Calculated properties

harmonic transition-state theory on r²SCAN+rVV10//rev-vdW-DF2 gives the reaction RuO(Me-amd)* → RuO* + Me-amd* on Ru(10-11) (Me-amd: N,N'-dimethylacetamidinate) (remark: the same calculation in rev-vdW-DF2 missed its lab check on barriers) a log10 of the forward rate constant in s⁻¹ at 200 °C of 7.1, a log10 of the forward rate constant in s⁻¹ at 300 °C of 8.3, a log10 of the forward rate constant in s⁻¹ at 400 °C of 9.2 and a 300 °C reverse rate constant per site at unit coverages, log10(k/s⁻¹) of 7.4.
harmonic transition-state theory on rev-vdW-DF2 predicts that the reaction Mo((CH3)3CN)2(N(CH3)2)2* → Mo((CH3)3CN)2(N(CH3)2)* + N(CH3)2* on Mo(110) precovered with 1.1 (CH3)3CN per nm² (simulation cell of 1.75 nm² in the surface plane) (remark: this method missed its lab check on clean surfaces' barriers; an adsorbed state may be short-lived; the barrier may be far too high, as the top wasn't joined to the reactant; no saddle, as the path falls straight to the products; may be too fast, as any rise to the separated fragments isn't counted) has a log10 of the forward rate constant in s⁻¹ at 200 °C of 10.1, a log10 of the forward rate constant in s⁻¹ at 300 °C of 10.7 and a log10 of the forward rate constant in s⁻¹ at 400 °C of 11.2.
harmonic transition-state theory on optB88-vdW//rev-vdW-DF2 predicts that HCHO_ad → CH$_{2}$_ad + O_ad on TiSi$_{2}$(021) (C49 phase, Si termination, axes b > c > a) (remark: the same calculation in rev-vdW-DF2 missed its lab check on barriers; the surface itself rearranges) has a log10 of the forward rate constant in s⁻¹ at 200 °C of 7.7, a log10 of the forward rate constant in s⁻¹ at 300 °C of 8.7 and a log10 of the forward rate constant in s⁻¹ at 400 °C of 9.4.
harmonic transition-state theory on optB88-vdW//rev-vdW-DF2 predicts that cyclo[C(C)CCHCHCH]* → CCHCHCHCC* on Rh(211) (remark: the same calculation in rev-vdW-DF2 missed its lab check on barriers) has a log10 of the forward rate constant in s⁻¹ at 200 °C of 5.8, a log10 of the forward rate constant in s⁻¹ at 300 °C of 7.2, a log10 of the forward rate constant in s⁻¹ at 400 °C of 8.1 and a log10(k_−1/s⁻¹), reverse step, T = 300 °C of 2.9.